{"compound": "Pt4HfS2Se8", "system": "ultrathin sheet", "method": "PBEsol", "ionization potential (IP) [eV]": 5.3}